| Formula | Functional | Remark | d_min(adatom–Nb) at the saddle point of the lowest-energy hopping path [Å] | Δz from the clean surface's topmost atom, at the saddle point of the hop with the lowest activation energy [Å] | q_Bader(TS), lowest-barrier hop [e] | Absolute Hirshfeld spin moment of the adatom at the saddle point of the easiest hop [μ_B] |
|---|---|---|---|---|---|---|
| a single W adatom on one layer of pseudomorphic Nb on W(110) | r2SCAN+rVV10 | functionals disagree on its spin; the added element's arrangement is assumed | 2.43 | 1.89 | -0.59 | 0.35 |
| a single Ru adatom on Nb(110) | r2SCAN+rVV10 | - | 2.34 | 1.74 | -0.88 | 0.00 |